First-principles data

r2SCAN+rVV10 predicts that monoclinic Ba4PdPt (C2/c) has a V/N of 43.8 A^3/atom.
r2SCAN gives Mg8Ir2Zn (C2/m) a ħω_p (intraband, unscreened) of 4.34 eV, a lowest unscreened intraband plasma energy over electric-field directions of 3.51 eV, an energy of the lowest-lying plasmon of 13.09 eV, a −Re(ε)/Im(ε) at a wavelength of 633 nm of 0.32, a solar absorptivity of the opaque material of 34 % and a visible light transmittance of a 10 nm film of 20 %.
r2SCAN+U+rVV10 gives C14H26CoO20S2 (P-1) an opposite-spin valence band edge below the VBM of 0.00 eV and an opposite-spin conduction band edge above the CBM of 0.00 eV.
r2SCAN predicts that rhombohedral ScHf4Zr3N8 (R-3m) has a product of resistivity and electron mean free path along the least favourable axis of 9.36 ×10⁻¹⁶ Ω m².
r2SCAN+rVV10 gives C18H14ClNO2 (P21) a V/N of 10.0 A^3/atom.
r2SCAN predicts that KMgCl3 (Pm-3m) has a bandgap pressure coefficient α_P of 143 meV/GPa, a computed band-gap deformation potential dE_g/d ln V of -5.14 eV, a computed hydrostatic deformation potential of the lowest direct gap (dE/d ln V) of -5.53 eV and a bulk modulus (K) of 35.9 GPa.
r2SCAN gives Ti10Ga3As3 (P-62m) a per-atom electron population of the occupied Ti(3d) states of 3.0, an E_F-referenced center of mass of the occupied Ti 3d partial DOS of -1.61 eV, a per-atom electron population of the occupied Ga(4s) states of 1.2, an E_F-referenced center of mass of the occupied Ga 4s partial DOS of -6.86 eV, a per-atom electron population of the occupied Ga(4p) states of 2.7 and an E_F-referenced center of mass of the occupied Ga 4p partial DOS of -2.41 eV.
r2SCAN gives Hf3Ge (I-4) a Bader volume averaged over Hf sites of 19.0 Å³ and a Bader volume averaged over Ge sites of 24.4 Å³.
r2SCAN+rVV10 gives orthorhombic C3H7CdNO6 (Pna2_1) a Bader volume averaged over N sites of 15.1 Å³, a Bader volume averaged over H sites of 4.2 Å³, a Bader volume averaged over Cd sites of 14.5 Å³, a Bader volume averaged over C sites of 6.1 Å³ and a Bader volume averaged over O sites of 15.9 Å³.
r2SCAN+rVV10 predicts that monoclinic ordered Mg0.5Cd0.5Se (Cm) has an energy above hull (E_hull) of 13 meV per atom, an E_coh of 3.22 eV/atom and a density ρ of 4.50 g/cm^3.
r2SCAN gives Ni8GeP2 (Immm) a density of electronic states at ε_F of 0.60 per eV per atom.
r2SCAN predicts that orthorhombic Ag5Au6Sn (Immm) has a shortest Ag–Au distance of 2.85 Å and a shortest Au–Sn distance of 2.92 Å.
r2SCAN+rVV10 predicts that monoclinic C2H5FeN2O2S (P2_1/c) has a conduction-band effective mass at 5° from [101] of 16 m_0 and a conduction-band effective mass at 3° from [10−1] of 26 m_0.
r2SCAN gives cubic Lu2RhIr (Fm-3m) a mean net atomic charge of Lu from Bader analysis of 1.59 e, a mean net atomic charge of Rh from Bader analysis of -1.27 e and a mean net atomic charge of Ir from Bader analysis of -1.91 e.
r2SCAN predicts that CuPt2S4 (P2/m) has a 44 component of the elastic stiffness tensor in Voigt notation of 38.3 GPa, a 55 component of the elastic stiffness tensor in Voigt notation of 36.2 GPa, a 66 component of the elastic stiffness tensor in Voigt notation of 50.9 GPa, a 15 component of the elastic stiffness tensor in Voigt notation of -2.9 GPa, a 25 component of the elastic stiffness tensor in Voigt notation of 3.3 GPa and a 35 component of the elastic stiffness tensor in Voigt notation of 13.2 GPa.
r2SCAN+rVV10 gives C5H9ClI5N5O (P-1) a ΔE_f of -0.29 eV/atom.